| crystal | symmetry | method | remark | AlN–InN mixing energy (Fm-3m endmembers as reference) [meV/atom] |
|---|---|---|---|---|
| Al3InN4 | Pm-3m | PET-MAD-S 1.6 (machine-learned potential) | - | 243.0 |
| ordered Al0.5In0.5N | No. 123 | DFT (r2SCAN) | doubtful: the cell and its end members may not have kept one structure | 322.6 |